{"compound": "atomic N adsorbed on Si(110), with one H on each top Si atom", "system": "coverage 0.80 per nm²", "method": "RPBE-D3//r2SCAN+rVV10", "remark": "not checked against measurements; at best metastable, as a reacted form is lower in r2SCAN+rVV10; a bond of the surface opens", "adsorption energy (negative if bound) [eV]": -3.99, "adsorption energy (against half a free N2 molecule) [eV]": 1.06}
{"compound": "gas-phase dissociative electron attachment e⁻ + MoCpMe2 → MoCpMe⁻ + CH3", "method": "B2GP-PLYP-D3(BJ)//ωB97X-D3(BJ)", "remark": "not checked against measurements; a ground state's spin is unsure", "thermochemical threshold energy at 0 K [eV]": 1.59}
{"compound": "La-doped wurtzite GaN with La on 33.3% of cation sites", "system": "(0001) film at -1% biaxial strain, one quasi-random Ga32La16N48 cell", "method": "LDA", "remark": "the same calculation in HSE06 missed its lab check", "calculated band gap (counting any defect levels) [eV]": 1.23}
{"compound": "MAX-phase Zr₂InN", "system": "r2SCAN structure", "method": "r2SCAN + spin-orbit coupling + Boltzmann transport with a constant relaxation time", "remark": "the same calculation in r2SCAN missed its lab check on Hall coefficients for a constant mean free path", "ordinary weak-field Hall coefficient at 295 K (negative if electron-like) (field along a) [×10⁻¹⁰ m³/C]": -6.77, "ordinary weak-field Hall coefficient at 295 K (negative if electron-like) (field along c) [×10⁻¹⁰ m³/C]": -4.12, "ordinary weak-field Hall coefficient at 295 K (negative if electron-like) (averaged over directions) [×10⁻¹⁰ m³/C]": -5.89}
{"compound": "Sn solute at the Σ5(210)[001] STGB in bcc Mo", "system": "substituting for Mo 0.3 Å from the boundary plane, one solute atom per 0.89 nm²", "method": "r2SCAN", "remark": "this method missed its lab check", "segregation energy from a substitutional site in bulk Mo (negative if bound) [eV]": -0.37}
{"compound": "Σ11 (554)/(-1-18)[1-10] asymmetric tilt grain boundary in fcc Al", "method": "LAK + Landauer transport", "remark": "the same calculation in r2SCAN missed its lab check", "specific resistance [fΩ m²]": 0.404, "mean electron reflection probability (incident from the (554) grain) [%]": 34.7, "mean electron reflection probability (incident from the (-1-18) grain) [%]": 37.5, "Landauer conductance per area [×10¹⁵ S/m²]": 0.8941}
{"compound": "amorphous ZrO₂ network", "system": "reaction Zr-O + H2 → Zr-H + H-O of one molecule with one Zr-O bond, at one 2.07 Å bond picked for a low transition state, with the attacked Zr bonded to 6 O, and the leaving O to 3 Zr at angles of 126° and 129° to the bond, in the product", "method": "r2SCAN+rVV10", "remark": "a learned potential made the glass; other bonds change too; the attacked bond doesn't fully break", "distance from the attacked Zr to the leaving O [Å]": 2.20, "distance from the attacked Zr to the molecule's attacking H [Å]": 2.04, "distance from the molecule's attacking H to the transferred H [Å]": 3.36, "distance from the leaving O to the transferred H [Å]": 0.99}
{"compound": "amorphous Si3N4 with 4.3 NH2 and 4.3 NH per nm²", "system": "reaction N-H* + Hf(NMe2)4 → N-Hf(NMe2)3* + HNMe2 (Hf(NMe2)4 = tetrakis(dimethylamido)hafnium) at a full inhibitor layer of butanoic acid (bound by nPrCOOH + NH2* → C4H7O2* + NH3; 4.3 per nm²), less one molecule per cell,, 1.16 nm² cell", "method": "optB88-vdW//r2SCAN+rVV10", "remark": "not checked against measurements; its edge-sharing tetrahedra may be unusually reactive; one patch of a glass that a learned potential made; the separated products may be too high; the slab has a lower form", "reaction energy (from the separated reactants to the separated products) [eV]": 0.93}
{"compound": "loss of one H atom from adsorbed CH₂C to the Pt(111) surface, leaving CHC* and H*", "method": "optB88-vdW//rev-vdW-DF2", "remark": "the same calculation in rev-vdW-DF2 missed its lab check", "activation barrier from the adsorbed reactant [eV]": 1.55}
{"compound": "hexagonal VSi₂", "system": "r2SCAN structure", "method": "PBEsol + Boltzmann transport with a constant mean free path", "remark": "the same calculation in r2SCAN missed its lab check", "ordinary weak-field Hall coefficient at 295 K (negative if electron-like) (field along a) [×10⁻¹⁰ m³/C]": -1.79, "ordinary weak-field Hall coefficient at 295 K (negative if electron-like) (field along c) [×10⁻¹⁰ m³/C]": -0.399, "ordinary weak-field Hall coefficient at 295 K (negative if electron-like) (averaged over directions) [×10⁻¹⁰ m³/C]": -1.33}
{"compound": "interstitial molecular N₂ in amorphous In-Ga-Zn-O with In:Ga:Zn of 1:2:1", "system": "at a site beside a void where it rests at charge 0 as an N2 molecule, with N bonded to no metal, and N bonded to In at 2.50 Å, Fermi level at the conduction band minimum, against N2 gas", "method": "DD-PBE0", "remark": "a learned potential made the glass; not checked against measurements; without dispersion; one site in one model", "formation energy (charge 0) [eV]": 0.74}
{"compound": "w-AlN with Be at 12.5% of the metal sites and charge-balancing vacancies at 4.17% of the N sites", "system": "stress-free, one quasi-random Al42Be6N46 cell", "method": "r2SCAN+rVV10", "mean Bader charge of Al [e]": 2.50, "mean Bader charge of Be [e]": 1.72, "mean Bader charge of N [e]": -2.50}
{"compound": "gaseous SiHF2", "system": "name: difluorosilyl radical", "method": "ωB97X-D3(BJ)", "Hirshfeld charge on the Si atom [e]": 0.44, "Hirshfeld charge on the H atom [e]": -0.05, "Hirshfeld charge on each F atom [e]": -0.20, "Hirshfeld spin population on the Si atom": 0.77, "Hirshfeld spin population on the H atom": 0.11, "Hirshfeld spin population on each F atom": 0.06}
{"compound": "methylated amorphous SiO₂ with 2.8 Si-CH₃/nm² and 1.4 OH/nm² (model of SiOCH)", "system": "reaction HCOOH → CH2O2(CH3)* (in which the surface's Si-C bond parts, with what it took from the surface in brackets), 1.45 nm² cell, gas at 10 Pa", "method": "transition-state theory on rev-vdW-DF2//r2SCAN+rVV10", "remark": "this method missed its lab check on sticking probabilities; one patch of a glass that a learned potential made; the slab may have a lower form; with estimated vibrations", "log10 of the net rate per site in s⁻¹, ignoring competing reactions (150 °C)": -29.9, "log10 of the net rate per site in s⁻¹, ignoring competing reactions (250 °C)": -24.4, "log10 of the net rate per site in s⁻¹, ignoring competing reactions (350 °C)": -20.6, "log10 of the net rate per site in s⁻¹, ignoring competing reactions (450 °C)": -17.8}
{"compound": "a-InGaO (In:Ga = 1:2)", "system": "O atom (bonded to 3 Ga at 1.83 to 2.02 Å), defect-free, quenched sample 2", "method": "LAK on r2SCAN geometries", "remark": "such values missed their lab check; a learned potential made the glass", "quadrupole coupling C_Q of ¹⁷O [MHz]": -5.70}
{"compound": "one Na atom on free-standing pristine monolayer 1H-WSe2", "system": "where it lands", "method": "r2SCAN+rVV10", "Bader charge of Na [e]": 0.90, "shortest Na-Se distance [Å]": 2.86}
{"compound": "gaseous Ni(CO)3(SMe2)", "method": "PBE0-D3(BJ)", "dipole moment [D]": 4.17, "HOMO energy [eV]": -6.49, "calculated HOMO-LUMO gap [eV]": 5.43, "zero-point energy [kJ/mol]": 267.1, "standard entropy at 298 K [J/(mol K)]": 485, "harmonic wavenumber of the strongest infrared band [cm-1]": 2102}
{"compound": "the aqueous cleavage of the Si-O bond of Si(CH3)(OH)2-OSiH3 (a cluster model of a low-k organosilicate) by HF2⁻ with NH4⁺", "system": "3 further explicit waters, etchant at 1 mol/L, its parts already together, associative path", "method": "r2SCAN-D4/SMD//B3LYP-D4", "remark": "this method missed its lab check; the change with temperature is unreliable", "log10 of the Eyring rate per bond in s⁻¹ (80 °C, 1 mol/L of preassociated etchant)": 2.1}
{"compound": "Pd₂Si", "space_group": "P-62m, no. 189", "system": "(10-10) face, outer planes as cut: Pd/Si/Pd/Pd2Si at depths of 0.0/0.3/0.7/2.2 Å", "observed": "Pd2Si (P-62m): work function 5.1 eV (approximate mid-value of reported values)", "method": "optB88-vdW//rev-vdW-DF2", "remark": "not checked against measurements", "work function [eV]": 4.96}
{"compound": "CH3C(CH2)O adsorbed on N/Ti-terminated TiN(100)", "method": "RPBE//rev-vdW-DF2", "remark": "the same calculation in rev-vdW-DF2 missed its lab check", "formation energy (against CH4(g), H2O(g) and H2(g)) [eV]": 2.96}
{"compound": "free pair of neutral helium and bismuth atoms", "system": "lowest electronic state found, head-on collision, by centre-of-mass energy", "method": "scalar-relativistic PBE0", "remark": "not checked against measurements", "distance of closest approach (at 300 eV) [Å]": 0.4999, "distance of closest approach (at 1000 eV) [Å]": 0.3156, "distance of closest approach (at 3000 eV) [Å]": 0.1904}
{"compound": "CsCl-type ScPt", "system": "r2SCAN structure", "method": "r2SCAN + spin-orbit coupling + Boltzmann transport with a constant mean free path", "remark": "the same calculation in r2SCAN missed its lab check; the lattice has imaginary phonons at 295 K in one or more functionals", "ordinary weak-field Hall coefficient at 295 K (negative if electron-like) [×10⁻¹⁰ m³/C]": 0.461}
{"compound": "S replacing one Si atom in the outermost atomic layer of the Si-terminated (112) surface of tetragonal MoSi₂", "system": "S relaxes off the site", "method": "rev-vdW-DF2", "remark": "this method missed its lab check on pure metals", "substitution energy (S taken from gaseous H2S minus H2, Si returned to solid Si) [eV]": -0.75, "segregation energy (from the like site 4.4 Å deep, negative if this site is favored) [eV]": -1.46}
{"compound": "Σ29 (520)[001] symmetric tilt grain boundary in diamond-cubic C", "method": "r2SCAN", "radius of the largest interstitial hole, to the nearest nucleus [Å]": 1.69}
{"compound": "HCOOH adsorbate on a clean bixbyite Y₂O₃(111) slab", "system": "coverage 0.52 per nm², intact", "method": "r2SCAN+rVV10", "remark": "at best metastable, as a reacted form is lower in r2SCAN+rVV10", "shortest bond from adsorbate O to surface Y [Å]": 2.27, "shortest bond from adsorbate C to surface O [Å]": 1.42, "largest change in C-O bond length on adsorption [Å]": 0.192, "largest change in O-H bond length on adsorption [Å]": -0.008, "largest change in C-H bond length on adsorption [Å]": 0.002}
{"compound": "the gas-phase dissociative electron attachment e⁻ + TiF3Cl → TiF2Cl + F⁻", "method": "ωB97M-V//ωB97X-D3(BJ)", "remark": "not checked against measurements", "thermochemical threshold energy at 0 K [eV]": 2.10}
{"compound": "amorphous InGaZnO₄ with 6.9 OH groups/nm²", "system": "Si atom (in a molecule with no bond to the surface; bonded to N and 3 C) of intact adsorbed SiMe3(NMe2), coverage 0.86 per nm²", "method": "HSE06 ΔSCF on r2SCAN+rVV10 geometries", "remark": "not checked against measurements; one small patch, and a learned potential made the glass; the surface is metastable, as it has a lower form", "core-level Si 2p3/2 binding-energy shift (relative to Si bonded to N and 3 C in gaseous SiMe3(NMe2)) [eV]": -0.43}
{"compound": "gas-phase reaction B(nPr)Cl2 → BCl2 + nPr", "method": "r2SCAN-D4//PBE0-D3(BJ)", "remark": "not checked against measurements", "bond dissociation enthalpy at 298 K [kJ/mol]": 394.3}
{"compound": "ZB InP", "system": "antimony dopant on an indium site, charge +2, no free-carrier scattering, 1e20 defects/cm³, 300 K, relaxation-time approximation", "method": "PBEsol (partly with r2SCAN force constants) + T-matrix and Boltzmann transport", "remark": "the same calculation in r2SCAN missed its lab check on dopants that give free carriers; the defect's scattering is probably a little low", "phonon frequency (below which 50% of the heat is carried) [THz]": 1.3, "phonon mean free path (below which 50% of the heat is carried) [nm]": 580}
{"compound": "splitting of chemisorbed SiF₂N(CH₃)₂ into adsorbed SiFN(CH₃)₂ and a fluorine adatom on Si-terminated CoSi₂(111)", "method": "r2SCAN+rVV10//rev-vdW-DF2", "remark": "not checked against measurements", "reaction energy (each species adsorbed separately) [eV]": 0.84}
{"compound": "scission of the germanium–oxygen bond in Ge(OH)₃-OSi(OH)₃ (a molecular model for the oxide of SiGe) by HF in water", "system": "3 further explicit waters, etchant at 1 mol/L, associative path", "method": "PBE0-D3(BJ)/SMD//B3LYP-D4", "remark": "this method missed its lab check", "Gibbs energy of the reactant complex relative to the separated reactants (25 °C) [kJ/mol]": 5.4, "Gibbs energy of the first transition state relative to the separated reactants (Ge-F forms, 25 °C) [kJ/mol]": 28.3, "Gibbs energy of the first intermediate relative to the separated reactants (adduct, 25 °C) [kJ/mol]": 12.4, "Gibbs energy of the second transition state relative to the separated reactants (H transfer, 25 °C) [kJ/mol]": 14.9, "Gibbs energy of the second intermediate relative to the separated reactants (adduct, 25 °C) [kJ/mol]": 16.3, "Gibbs energy of the third transition state relative to the separated reactants (Ge-O breaks, 25 °C) [kJ/mol]": 24.4}
{"compound": "loss of one Cl atom from adsorbed RhCl₃ to the Rh(111) surface, leaving RhCl₂* and Cl*", "method": "optB88-vdW//rev-vdW-DF2", "remark": "the same calculation in rev-vdW-DF2 missed its lab check; it probably has a faster way to split; the saddle is mainly another motion than the bond's breaking", "activation barrier from the adsorbed reactant [eV]": 0.37, "energy of the transition state relative to the gas-phase reactant [eV]": -4.51}